Within GGA-PBEsol, a neutral interstitial C atom in PtNi₃Si₄ [Pm] (simulation box of 32 atoms) is found to have a density of states within about 0.4 eV of the Fermi energy of 0.309 states/eV per atom.
Au was studied in LDA (remark: doubtful), where its density of states within about 0.4 eV of the Fermi energy equals 0.344 states/eV per atom.